Computed values

- orthorhombic-phase Hf0.5Zr0.5O2 with TiN(111) top and bottom electrodes, Ti atom (bonded to 4 N at 2.02 to 2.11 Å and 1 O at 2.11 Å; 3.0 Å from the defect's centre; in the electrode's outer plane that the polarization points towards) at a Ti vacancy (in the electrode's outer plane that the polarization points towards) in a stack: LAK ΔSCF on r2SCAN geometries (remark: atoms' shifts narrowly missed their lab check; one small model of the interface; atoms move off their sites; the stack's own moments are left out) Ti 2p3/2 XPS peak position in binding energy (E_F = 0, calibrated to one measured peak) 454.46 eV, E_B(Ti 2p) − mean E_B(Ti 2p, defect-free electrode interior) -0.53 eV
- pristine (001) facet of C54-type TiSi2, surface Ti atom (bonded to 8 Si, and to F of the adsorbate; 0.1 Å above the adsorbate-free surface's top heavy atom) beside reacted SiMe3F (split into C3H9Si (on Si and Ti) and F (on Ti)), coverage = 0.64/nm2: RPBE ΔSCF on r2SCAN+rVV10 geometries (remark: its lab check passed, but had no case like this; the thin slab distorts; the surface is metastable, as it has a lower form; its calibration, in a metal, may not carry over; other products may be lower) Ti 2p3/2 core-level binding energy (CLBE, Fermi-level reference, aligned to one measured peak) 454.47 eV
- amorphous Al2O3 sandwiched between TiN(001) electrodes with 5.2 additional O atoms/nm², Ti atom (bonded to 4 N at 1.98 to 2.17 Å and 2 O at 2.15 to 2.22 Å; 3.2 Å from the defect's centre; in the electrode's outer plane) at Al on N's site (2.1 Å into the amorphous Al2O3 from the electrode's outer plane) in a stack: r2SCAN ΔSCF (remark: atoms' shifts narrowly missed their lab check; one small model of the interface; the stack has a lower, rebuilt form; includes a wider rearrangement of the stack; atoms move off their sites) Ti 2p3/2 XPS peak position in binding energy (E_F = 0, calibrated to one measured peak) 455.44 eV, E_B(Ti 2p) − mean E_B(Ti 2p, defect-free electrode interior) 0.41 eV
- bare cubic TaN(100), distorted, Ti atom (bonded to 4 Cl, and to N and 2 Ta of the surface) of intact adsorbed TiCl4, coverage 0.65 per nm²: r2SCAN ΔSCF on r2SCAN+rVV10 geometries (remark: its lab check passed, but had no case like this; the thin slab distorts; the surface is metastable, as it has a lower form; the slab is probably too thin, so it may be 0.4 eV off; its calibration, in a metal, may not carry over; less sure for a transition metal in a compound) Ti 2p3/2 core-level binding energy (CLBE, Fermi-level reference, aligned to one measured peak) 454.48 eV
- clean TiN(100), surface Ti atom (bonded to 5 N, and to Ga of the adsorbate; 0.1 Å below the adsorbate-free surface's top heavy atom) beside intact adsorbed GaCl3, coverage = 0.86/nm2: r2SCAN ΔSCF on r2SCAN+rVV10 geometries (remark: its lab check passed, but had no case like this; partly dissociated, with a bond stretched by over 18%; its calibration, in a metal, may not carry over; at best metastable, as a reacted form is lower) Ti 2p3/2 core-level binding energy (CLBE, Fermi-level reference, aligned to one measured peak) 454.87 eV
- clean anatase TiO2(101) surface, surface Ti atom (bonded to 5 O and H; 0.8 Å below the adsorbate-free surface's top heavy atom) beside intact adsorbed SiHMe3, coverage = 0.86/nm2: HSE06 ΔSCF on r2SCAN+rVV10 geometries (remark: its lab check passed, but had no case like this; its calibration, in a metal, may not carry over; less sure for a transition metal in a compound) binding energy E_b of the titanium 2p3/2 level with respect to the vacuum level of the surface without adsorbates (calibrated to one measured line) 463.53 eV
- pristine molybdenum (110) substrate, Ti atom (bonded to 4 Br, and to 4 Mo of the surface) of intact adsorbed TiBr4, coverage = 0.89/nm2: PBEsol ΔSCF on r2SCAN+rVV10 geometries (remark: its lab check passed, but had no case like this; partly dissociated, with a bond stretched by over 18%; its calibration, in a metal, may not carry over; at best metastable, as a reacted form is lower; less sure for a transition metal in a compound) Ti 2p3/2 core-level binding energy (CLBE, Fermi-level reference, aligned to one measured peak) 453.96 eV
- pristine aluminum (111) substrate, Ti atom (bonded to 4 N, and to 2 Al of the surface) of intact adsorbed Ti(NMe2)4, coverage = 0.91/nm2: PBEsol ΔSCF on r2SCAN+rVV10 geometries (remark: its lab check passed, but had no case like this; partly dissociated, with a bond stretched by over 18%; its calibration, in a metal, may not carry over; less sure for a transition metal in a compound) Ti 2p3/2 core-level binding energy (CLBE, Fermi-level reference, aligned to one measured peak) 455.08 eV
- pristine titanium (0001) substrate, surface Ti atom (bonded to H and 9 Ti, and to O of the adsorbate; 0.1 Å above the adsorbate-free surface's top heavy atom; one of 2 alike) beside reacted iPrOH (split into C3H7O (on Ti) and H (on Ti)), coverage = 0.84/nm2: r2SCAN ΔSCF on r2SCAN+rVV10 geometries (remark: its lab check passed, but had no case like this; other products may be lower) Ti 2p3/2 core-level binding energy (CLBE, Fermi-level reference, aligned to one measured peak) 453.91 eV, ΔBE(Ti 2p3/2) vs. the substrate peak 0.18 eV, initial-state Ti 2p3/2 chemical shift referenced to the substrate signal 0.37 eV, final-state (screening) contribution to the Ti 2p3/2 binding energy shift from the substrate line -0.19 eV
- amorphous SiO2 sandwiched between TiN(001) electrodes with 1.7 additional O atoms/nm², Ti atom (bonded to 1 O at 1.84 Å and 5 N at 2.10 to 2.22 Å; bonded to the added O; in the electrode's outer plane) at interstitial O (1.8 Å into the amorphous SiO2 from the electrode's outer plane) in a stack: PBEsol ΔSCF on r2SCAN geometries (remark: atoms' shifts narrowly missed their lab check; one small model of the interface) Ti 2p3/2 XPS peak position in binding energy (E_F = 0, calibrated to one measured peak) 456.20 eV, E_B(Ti 2p) − mean E_B(Ti 2p, defect-free electrode interior) 0.66 eV, initial-state Ti 2p CLS vs. the mean electrode-interior line without the defect 0.54 eV, final-state (FS) part of the titanium 2p photoemission shift from the average line inside the electrode before the defect is introduced 0.12 eV
- p(2×2)-O/Ir(111) (0.25 ML, fcc hollow), Ti atom (bonded to 4 F, and to O of the surface) of intact adsorbed TiF4, coverage = 0.98/nm2: RPBE ΔSCF on r2SCAN+rVV10 geometries (remark: its lab check passed, but had no case like this; partly dissociated, with a bond stretched by over 18%; its calibration, in a metal, may not carry over; a bond of the surface opens; less sure for a transition metal in a compound) Ti 2p3/2 core-level binding energy (CLBE, Fermi-level reference, aligned to one measured peak) 456.12 eV
- pristine Si0.5Ge0.5(100) with buckled dimers in a p(2×2) arrangement, Ti atom (in Cl3Ti; bonded to 3 Cl, and to 2 Ge and 2 Si of the surface) of reacted TiCl4 (split into Cl3Ti (on Ge and Si) and Cl (on Si)), coverage = 0.82/nm2: HSE06 ΔSCF on r2SCAN+rVV10 geometries (remark: its lab check passed, but had no case like this; one random arrangement of the alloy; its calibration, in a metal, may not carry over; other products may be lower; less sure, as electrons probably drifted into a level that the hole pulls down; less sure for a transition metal in a compound) binding energy E_b of the titanium 2p3/2 level with respect to the vacuum level of the surface without adsorbates (calibrated to one measured line) 460.52 eV